DFT results

| Formula | Space group | Method | Magnetic moment per atom [μB/atom] |
|---|---|---|---|
| CaFeSiO4·H2O | Cc | r2SCAN+U | 0.00 |
| intermetallic Ba4AgIn | P4/mmm | r²SCAN | 0.18 |
| copper cobalt selenide CuCoSe4 | P2_1/c | r²SCAN | 0.06 |
| intermetallic Y3ScAg2 | P4/mmm | r²SCAN | 0.00 |
| Al2FeSSe3 | P1 | r²SCAN | 0.00 |
| thallium neptunium telluride Tl9NpTe6 | I4/m | r2SCAN+rVV10 | 0.25 |
| Zr2Co5ZnB2 | P4/mbm | r²SCAN | 0.00 |
| TlPuS2 | P63/mmc | r2SCAN+rVV10 | 0.00 |
| VPd14Ag | P4/mmm | r²SCAN | 0.04 |
| gadolinium tantalum oxide Gd3TaO7 | Cmcm | r²SCAN | 0.64 |
| intermetallic NbNi6Cu | P-6m2 | r²SCAN | 0.00 |
| Ce6OsBr10 | P-1 | r2SCAN+U | 0.00 |
| KVP2O7 | P21/c | r2SCAN+U | 0.18 |
| sodium lithium beryllium fluoride NaLi2BeF6 | C2/c | r²SCAN | 0.10 |
| thallium plutonium vanadium sulfide Tl3Pu2VS6 | C2/m | r²SCAN | 1.00 |
| Br2Cu3O6Te2 | C2/m | r2SCAN+rVV10 | 0.00 |
| cesium calcium cobalt chloride Cs2CaCoCl6 | Fm-3m | r2SCAN+U+rVV10 | 0.00 |
| manganese cobalt zinc nitride MnCo2ZnN | P4/mmm | r²SCAN | 1.18 |
| scandium molybdenum oxide Sc3MoO7 | C222_1 | r2SCAN+U | 0.09 |
| intermetallic Hf4Fe3Cu | P4/mmm | r²SCAN | 0.07 |
| cobalt aluminum chloride CoAl2Cl8 | C2/c | r2SCAN+U+rVV10 | 0.00 |
| Ba2Rh2Ga | R-3m | r2SCAN+rVV10 | 0.14 |
| Nb2SeTe3 | P-6m2 | r2SCAN+rVV10 | 0.29 |
| manganese chromium oxide Mn2CrO6 | P-31m | r2SCAN+U | 0.22 |
| intermetallic TaFeRuIr | Pmmm | r²SCAN | 0.00 |
| intermetallic Ti3Rh2IrGa3 | P-62m | r²SCAN | 0.00 |
| CrNi6Au | P4/mmm | r²SCAN | 0.32 |
| ZrRu6Ga5 | Cmmm | r²SCAN | 0.02 |
| strontium cobalt nickel phosphide Sr3Co2Ni4P6 | Immm | r²SCAN | 0.00 |
| intermetallic MnRh5 | Amm2 | r²SCAN | 0.00 |
| intermetallic CaY3Ir | P2_1/m | r²SCAN | 0.10 |
| intermetallic Zr2Co2Zn | P4/mbm | r²SCAN | 0.00 |